Calculations on the reaction Zr(NMe2)4 → C8H23N4Zr* + H* (by C-H scission; Zr(NMe2)4 = tetrakis(dimethylamido)zirconium) on bare Co(0001) (0.84 nm² cell, gas at 10 Pa) with transition-state theory on r²SCAN+rVV10 (remark: this method missed its lab check on sticking probabilities; assumes that the H is carried off; crowded by its periodic images; with estimated vibrations) yield a log10 of the site-normalised net rate (s⁻¹) at 150 °C, parallel reactions not considered of 4.2, a log10 of the site-normalised net rate (s⁻¹) at 250 °C, parallel reactions not considered of 4.1, a log10 of the site-normalised net rate (s⁻¹) at 350 °C, parallel reactions not considered of 4.1 and a log10 of the site-normalised net rate (s⁻¹) at 450 °C, parallel reactions not considered of 4.1.
With PBEsol + Boltzmann transport with a constant mean free path, we obtain for Sn2Nb in Fddd, #70 (r2SCAN structure, axes a < b < c) (remark: the same calculation in r2SCAN missed its lab check; a component's sign depends on the scattering that is assumed) an ordinary Hall coefficient R_0 at 295 K in a weak field parallel to a (negative for electron-like carriers) of -2.29 ×10⁻¹⁰ m³/C, an ordinary Hall coefficient R_0 at 295 K in a weak field parallel to b (negative for electron-like carriers) of 2.74 ×10⁻¹⁰ m³/C, a low-field ordinary Hall coefficient R_H at 295 K for B ∥ c of 0.087 ×10⁻¹⁰ m³/C and an ordinary Hall effect (OHE) coefficient averaged over orientations at 295 K (weak field, negative for electrons) of 0.179 ×10⁻¹⁰ m³/C.
With rev-vdW-DF2, we obtain for the reaction CH3* → CH2* + H* on Ni/Si-terminated NiSi(111) (remark: this method missed its lab check) an E_a from the adsorbed reactant of 1.48 eV.
Calculations on the aqueous oxidation of the Si-H bond of SiH(SiH3)2-H (a cluster model of silicon) by H2O2 with NH3 (3 further explicit waters, etchant at 1 mol/L, its parts already together, multistep oxidation) with LC-ωPBE-D3(BJ)/SMD//B3LYP-D4 (remark: this method missed its lab check) yield a Gibbs free energy barrier at 25 °C (largest rise from the reactants or any preceding minimum) of 132.8 kJ mol⁻¹ and a log10 of the Eyring rate constant per bond (s⁻¹) at 25 °C and 1 M preassociated etchant of -10.5.
Calculations on the gas-phase dissociative ionization e⁻ + Ru(CNMe) → Ru + CNMe⁺ + 2 e⁻ (CNMe: methyl isocyanide) with r²SCAN-D4//ωB97X-D3(BJ) (remark: not checked against measurements; an atom's spin-orbit lowering may be too small) yield a thermodynamic threshold energy at 0 K of 13.25 eV.
With HSE06-D3(BJ) on r²SCAN+rVV10 geometries, we obtain for parallel-stacked bilayer WS2 at the midpoint of the sliding path from AbA BcB to AbA CaC (under a vertical pressure of 4 GPa, sites lettered from the bottom, anions in capitals) (remark: not checked against measurements; sensitive to the layer spacing, which this method didn't relax) a H − H(AbA BcB) of 48.45 meV per unit cell.
Calculations on Er-substituted anatase TiO2 with 2 Er on the Ti sublattice and 1 vacancy on the O sublattice per 12 f.u. (lowest arrangement found, stress-free, space group P1, the ideal anatase cell's axes a ≤ b) with PBEsol on r²SCAN+rVV10 geometries (remark: this method missed its lab check) yield an ion-clamped dielectric constant in the a direction of 5.85, an electronic dielectric constant ε_∞ along b of 5.34 and a high-frequency dielectric constant along c of 5.36.
With ωB97M-V//ωB97X-D3(BJ), we obtain for gaseous W(O)Me2 (name: dimethyloxotungsten) (remark: a ground state's spin is unsure) a cation relaxation energy (E_relaxed − E_neutral geometry) of -1.02 eV and an E(anion//anion) − E(anion//neutral) of -0.01 eV.
Calculations on diffusion of the Co self-interstitial along the Σ9 (221)[1-10] symmetric tilt grain boundary in fluorite CoSi2 with r2SCAN (remark: not checked against measurements) yield a diffusion barrier along [1-10] of 1.79 eV, a diffusion barrier along [11-4] of 2.09 eV, a lowest-direction migration energy relative to bulk of -0.91 eV and a migration barrier in the easiest direction minus the bulk's, plus the segregation energy of -0.92 eV.
Calculations on the dissociation of adsorbed CH3Cl into adsorbed CH3 and Cl on Mo(321) with harmonic transition-state theory on optB88-vdW//rev-vdW-DF2 (remark: the same calculation in rev-vdW-DF2 missed its lab check on barriers) yield a log10 k_f(200 °C) in s⁻¹ of 11.8, a log10 k_f(300 °C) in s⁻¹ of 12.0, a log10 k_f(400 °C) in s⁻¹ of 12.2, a log10 of the site-normalized backward rate constant in s⁻¹ at unit coverages, 300 °C of -12.2 and a log10 of the reactive sticking coefficient at 300 °C of 0.0.
Calculations on Hf0.25Zr0.75O2:Ca (Pca2₁, 3.12% cation-site substitution, 1.56% of O sites vacant for charge balance) (stress-free, one quasi-random Zr24Hf7CaO63 cell) with r²SCAN+rVV10 yield an ε_r^S (static, mean) of 24.1, a static dielectric constant for E ∥ a (long axis), clamped cell of 20.7, a static relative permittivity ε_r along the b axis at constant strain of 25.3 and a static k value along the polar c axis at fixed strain of 26.3.
Calculations on the reaction SiH2Cl2(g) → SiHCl2* + H* (dissociative adsorption) at neighbouring atoms of two dimers in one row (bare Ge and bare Ge) on 2×1 reconstruction of the clean Si(001) surface (2.36 nm² cell) with transition-state theory on HSE06-D3(BJ)//r²SCAN+rVV10 (remark: r2SCAN+rVV10 missed its lab check on barriers; a state with two lone dangling bonds may have a lower, spin-polarized form) yield a base-10 logarithm of the rate constant (s⁻¹) at 800 °C, with the adsorbed state as the initial state of 9.5 and a base-10 logarithm of the rate constant (s⁻¹) at 1000 °C, with the adsorbed state as the initial state of 9.8.